## Ca2Ag12Ga5 (R-3m)
r²SCAN results
calculated density: 7.99 g/cm3
energy relative to the most stable decomposition products: 67 meV atom⁻¹
atomisation energy per atom: 2.92 eV/atom
DOS at the Fermi level: 0.25 per eV per atom

## Pb5Ta3O12F (P6_3/m), (0001) face
RPBE results
remark: relaxed again to a volume 10% larger than its try's
energy of adsorption of NH3 (GGA-RPBE): -0.35 eV